First-principles data

| compound | symmetry | case | theory | work function φ [eV] |
|---|---|---|---|---|
| TiSiGe | P2/c, no. 13 | (001) facet, 4.2 Å film | PBEsol | 3.9 |
| MgMnAu2 | P4/mmm, no. 123 | (110) facet, 6.8 Å film | mBEEF | 4.4 |
| Pd5S2 | C2/c, no. 15 | (001) facet, 10.7 Å film | PBEsol | 5.1 |
| Mg2ScCu | I4/mmm, no. 139 | (100) facet, 6.7 Å film | HSE06 | 3.4 |
| Sr4Mg3Ag | P4/mmm, no. 123 | (110) facet, 11.4 Å film | HISS | 2.8 |
| TiPtAu | - | (001)-oriented slab, about 8 Å thick (on the ordered crystal's own axes), with Ag for the outermost Au | HSE06 | 4.5 |
| GeSbTe3 | - | 2D slab | HISS | 5.2 |
| SrAu2Zn2 | I4/mmm, no. 139 | (100) facet, 8.4 Å film | HSE06 | 3.6 |
| Ni4InSn6 | I-42m, no. 121 | (001) facet, 9.4 Å film | optB86b-vdW | 4.5 |
| TiPd2In | Fm-3m, no. 225 | (110) facet, 6.7 Å film | PBEsol | 4.4 |
| Y4PtZn2Al | R-3m, no. 166 | (11-20) facet, 7.5 Å film | LDA | 3.2 |
| Mg3Pd4Al2 | P-3m1, no. 164 | (11-20) facet, 8.7 Å film | PBEsol | 4.2 |
| MnNiN2 | I-42d, no. 122 | (110) facet, 7.5 Å film | HSE06 | 5.1 |
| Ba2SnGe | Amm2 | (010) surface, 7.7 Å film | MGGAC | 3.4 |
| Sc3FeC4 | Immm, no. 71 | (010) facet, 4.3 Å film | r²SCAN | 3.5 |
| AgCu2Zn3 | P4/mmm, no. 123 | (110) facet, 8.0 Å film | PBEsol | 4.6 |